bare Ir(111) surface, ordered monolayer of the phosphonic acid C8H19O3P (R-PO(OH)2 → RPO3H* + ½ H2, R = octyl) by optB88-vdW on rev-vdW-DF2 geometries (remark: this kind of calculation missed its lab check) -> energetically most favorable coverage on a per-molecule basis (out of 3.93, 4.49 and 5.24) 3.93 molecules/nm²
adsorbate-free monoclinic WO3(001) surface, ordered monolayer of the carboxylic acid C3H6O2 (R-COOH → RCOO* + H*, R = ethyl, H* on a surface anion) by r²SCAN+rVV10 on rev-vdW-DF2 geometries (remark: this kind of calculation missed its lab check; at one density or more, protons moved, so the layer isn't quite the equation's product) -> grafting density σ with the lower energy per molecule (tested at 1.84 and 3.69) 3.69 molecules/nm²
bare Cu(100), ordered monolayer of the phosphonic acid C4H11O3P (R-PO(OH)2 → RPO3* + H2, R = butyl) by BEEF-vdW on rev-vdW-DF2 geometries (remark: this kind of calculation missed its lab check) -> energetically most favorable coverage on a per-molecule basis (out of 3.94, 4.51 and 5.26) 3.94 molecules/nm²
bare anatase TiO2(101), ordered monolayer of the carboxylic acid C11H5F17O2 (R-COOH → RCOO* + H*, R = 1H,1H,2H,2H-perfluorodecyl, H* on a surface anion) by rev-vdW-DF2 (remark: this kind of calculation missed its lab check) -> energetically most favorable coverage on a per-molecule basis (out of 2.07, 2.58 and 3.45) 2.58 molecules/nm²
bare Mo(110) surface, ordered monolayer of the thiol C6H5F9S (R-SH → RS* + ½ H2, R = 1H,1H,2H,2H-perfluorohexyl) by BEEF-vdW on rev-vdW-DF2 geometries (remark: this kind of calculation missed its lab check) -> energetically most favorable coverage on a per-molecule basis (out of 2.38, 2.86 and 3.58) 2.86 molecules/nm²
clean (111) facet of Cu2O, ordered monolayer of C6H6O (R-OH → RO* + H*, R = phenyl, H* on a surface anion) by rev-vdW-DF2 (remark: this kind of calculation missed its lab check; a non-stoichiometric surface may be more stable; at one density or more, not every molecule is bonded to the surface; at one density or more, protons moved, so the layer isn't quite the equation's product; at one density or more, includes a rearrangement of the surface) -> grafting density σ with the lower energy per molecule (tested at 3.23 and 4.84) 3.23 molecules/nm²
bare monoclinic HfO2(001), ordered monolayer of the alcohol C18H38O (R-OH → RO* + H*, R = octadecyl, H* on a surface anion) by BEEF-vdW on rev-vdW-DF2 geometries (remark: this kind of calculation missed its lab check) -> grafting density σ with the lower energy per molecule (tested at 2.53 and 3.79) 2.53 molecules/nm²
bare Rh(111) surface, ordered monolayer of the thiol C4H10S (R-SH → RS* + ½ H2, R = butyl) by r²SCAN+rVV10 on rev-vdW-DF2 geometries (remark: this kind of calculation missed its lab check) -> energetically most favorable coverage on a per-molecule basis (out of 4.02, 4.6 and 5.36) 4.02 molecules/nm²
Si(111) surface whose outermost atoms are each bonded to one terminal H, ordered monolayer of the alkyne C14H26 (Si-H* + R-C≡CH → Si-CH=CHR*, R = dodecyl) by rev-vdW-DF2 (remark: this kind of calculation missed its lab check) -> energetically most favorable coverage on a per-molecule basis (out of 3.13, 3.91 and 5.21) 3.91 molecules/nm²
bare TiN(100), ordered monolayer of the thiol C8H18S (R-SH → RS* + ½ H2, R = octyl) by r²SCAN+rVV10 on rev-vdW-DF2 geometries (remark: this kind of calculation missed its lab check) -> energetically most favorable coverage on a per-molecule basis (out of 3.2, 3.74 and 4.48) 4.48 molecules/nm²
hydroxyl-terminated α-Al2O3(0001) (bridging OH, 15.3 nm⁻²), ordered monolayer of the aminosilane C14H16F17NSi (O-H* + R-SiMe2(NMe2) → O-SiMe2R* + HNMe2, R = 1H,1H,2H,2H-perfluorodecyl) by optB88-vdW on rev-vdW-DF2 geometries (remark: this kind of calculation missed its lab check) -> energetically most favorable coverage on a per-molecule basis (out of 2.04, 2.56 and 3.41) 2.04 molecules/nm²
bare Ag(111) surface, ordered monolayer of the phosphonic acid C4H11O3P (R-PO(OH)2 → RPO3H* + ½ H2, R = butyl) by r²SCAN+rVV10 on rev-vdW-DF2 geometries (remark: this kind of calculation missed its lab check) -> energetically most favorable coverage on a per-molecule basis (out of 3.47, 3.97 and 4.63) 3.97 molecules/nm²
bare Co(0001) surface, ordered monolayer of the thiol C12H23F3S (R-SH → RS* + ½ H2, R = 12,12,12-trifluorododecyl) by optB88-vdW on rev-vdW-DF2 geometries (remark: this kind of calculation missed its lab check) -> energetically most favorable coverage on a per-molecule basis (out of 3.17, 3.81 and 4.76) 3.17 molecules/nm²
bare W(110) surface, ordered monolayer of the thiol C11H24OS (R-SH → RS* + ½ H2, R = 11-hydroxyundecyl) by optB88-vdW on rev-vdW-DF2 geometries (remark: this kind of calculation missed its lab check) -> energetically most favorable coverage on a per-molecule basis (out of 3.54, 4.04 and 4.72) 3.54 molecules/nm²
hydroxylated α-quartz SiO2(0001) (9.7 geminal silanols/nm²), ordered monolayer of the silanetriol C2H8O3Si (O-H* + R-Si(OH)3 → O-Si(OH)2R* + H2O, R = ethyl) by optB88-vdW on rev-vdW-DF2 geometries (remark: this kind of calculation missed its lab check; the silanes aren't cross-linked) -> grafting density σ with the lower energy per molecule (tested at 3.25 and 4.87) 3.25 molecules/nm²
bare Ru(0001) surface, ordered monolayer of the carboxylic acid C12H24O3 (R-COOH → RCOO* + ½ H2, R = 11-hydroxyundecyl) by r²SCAN+rVV10 on rev-vdW-DF2 geometries (remark: this kind of calculation missed its lab check) -> energetically most favorable coverage on a per-molecule basis (out of 3.97, 4.54 and 5.29) 4.54 molecules/nm²
adsorbate-free monoclinic ZrO2(-111) surface, ordered monolayer of the carboxylic acid C11H5F17O2 (R-COOH → RCOO* + H*, R = 1H,1H,2H,2H-perfluorodecyl, H* on a surface anion) by r²SCAN+rVV10 on rev-vdW-DF2 geometries (remark: this kind of calculation missed its lab check) -> grafting density σ with the lower energy per molecule (tested at 2.25 and 3.38) 2.25 molecules/nm²
bare Ta(110) surface, ordered monolayer of the thiol C12H26S (R-SH → RS* + ½ H2, R = dodecyl) by rev-vdW-DF2 (remark: this kind of calculation missed its lab check) -> energetically most favorable coverage on a per-molecule basis (out of 3.72, 4.35 and 5.21) 3.72 molecules/nm²
β-Si3N4(0001) surface with 6.0 OH/nm² and 6.0 NH/nm², ordered monolayer of the silanetriol C2H8O3Si (O-H* + R-Si(OH)3 → O-Si(OH)2R* + H2O, R = ethyl) by BEEF-vdW on rev-vdW-DF2 geometries (remark: this kind of calculation missed its lab check; the silanes aren't cross-linked) -> grafting density σ with the lower energy per molecule (tested at 2 and 4) 2.00 molecules/nm²